formula & space group & case & functional & result \\
\hline
ferroelectric sodium nitrite & - & neutral sodium vacancy defect, 32-atom supercell & r²SCAN & mean outward NN displacement Δr around the defect 0.124 Å; maximum host-atom displacement 0.355 Å \\
ordered Hf0.5Zr0.5O2 & P2_1/c & - & PBEsol & volume per atom 12.6 A^3/atom \\
HgMg5S4Se2 & Cm & - & PET-OMAD-S (machine-learned potential) & Debye temperature derived from elastic moduli 238.3 K \\
WReO6 & P4/mmm & neutral rhenium vacancy defect, 32-atom cell, chemical potentials of the pure elements & PBE & energy of formation 12.59 eV \\